crystal, symmetry, system, functional, remark, result, measured
Zr2CN (110) surface, P4/mmm, 4.6 Å film, r2SCAN meta-GGA, -, work function 2.33 eV, -
rock-salt MgO, -, -, HSE06@PBE, -, calculated widest gap near the Fermi level 6.633 eV; calculated gap between filled and empty levels 6.633 eV, band gap = 7.77 eV
Cu2Sb-type MnAlGe, P4/nmm, "(001) surface, 11.7 Å film", r2SCAN meta-GGA, -, density of states within about 0.2 eV of the Fermi level 0.612 states/eV per atom; spin polarisation near the Fermi level 7.98 %; largest spin moment on one atom 3.011 μB, -
indium gallium aluminum antimonide InGa2Al3Sb6, C2, "(100) surface, 20.0 Å film", GGA-PBE, -, calculated band gap 0.60 eV, -
molybdenum chromium carbide MoCrC2, P-3m1, -, GGA-PBEsol, -, volume 9.2 Å³ per atom, -
NbS2Cl2, C2/m, "sheet, 1 layer", optB88-vdW, -, formation energy -1.30 eV per atom, -
RuIn3 intermetallic, P42/mnm, "(001) surface, 10.8 Å film", r2SCAN meta-GGA, -, surface energy 1.44 J/m², -
TaMoSe4, Cm, "sheet, 2 layers", r2SCAN+D3(BJ), -, work function 5.63 eV, -
La2YLuO6, P3m1, -, GGA-PBE, without LO-TO splitting, highest zone-center phonon 550 cm⁻¹, -
SiC (100) surface, C2/m, 10.0 Å film, DFT-LDA, -, ionization energy 4.46 eV, "SiC (cubic, F-43m): ionisation energy = 7 eV (photoemission threshold)"
ZnCdO2, P-4m2, -, WC, -, volume 13.8 Å³ per atom, -
SnGeO4 (100) surface, P-421m, 9.2 Å film, GGA-PBE, doubtful: it includes the strain energy of another functional's geometry, surface energy 0.88 J/m², -
gallium aluminum phosphide Ga5AlP6, C222, "C atom occupying a P lattice site (next to 4 Ga), 1 in 12", GGA-PBEsol, -, substitution energy 2.80 eV, -
wurtzite AlN, P63mc, "(11-20) surface, 6.3 Å film", HSE06@PBE, -, calculated band gap 4.02 eV, "bulk AlN (wurtzite, P63mc): band gap = 5.9 eV (300 K)"
hafnium selenide HfSe, P-6m2, "(11-20) surface, 8.7 Å film", rSCAN, -, calculated band gap 0.00 eV, -
tungsten molybdenum nitride WMoN, I-4m2, "(100) surface, 4.2 Å film", GGA-PBEsol, -, density of states within about 0.2 eV of the Fermi level 0.862 states/eV per atom, -
Ti4Si3Ge, Fmmm, "neutral Ge vacancy, 32-atom cell", GGA-PBE, -, density of states within about 0.4 eV of the Fermi level 0.728 states/eV per atom, -
CaF2-type PtAl2, -, "neutral Pt vacancy, 48-atom cell", GGA-PBEsol, doubtful, density of states within about 0.4 eV of the Fermi level 0.376 states/eV per atom, -
hexagonal GaN (10-10) surface, -, 8.3 Å film, HSE06@PBE, -, ionization energy 6.54 eV, GaN (P63mc): ionisation energy = 7.5 eV (p-type; sum of electron affinity and band gap)
zinc cadmium oxide ZnCd3O4, P-43m, "Al atom occupying a Zn lattice site, 1 in 4", GGA-PBEsol, doubtful: it includes the strain energy of another functional's geometry, substitution energy -4.17 eV, -
molybdenum phosphide MoP2, Cmc21, "(010) surface, 22.3 Å film", GGA-PBE, -, density of states within about 0.2 eV of the Fermi level 0.208 states/eV per atom, -
SnSiO4, Cmmm, "(010) surface, 6.5 Å film", r2SCAN+rVV10, -, ionization energy 7.90 eV, -
Y2Ni2BiSb, R3m, "(11-20) surface, 4.5 Å film", BLYP, -, electron affinity 2.42 eV, -
BaSr4 intermetallic, R-3m, "neutral Sr vacancy (next to 12 Sr), 35-atom cell, Sr-rich", GGA-PBEsol, -, formation energy 1.10 eV, -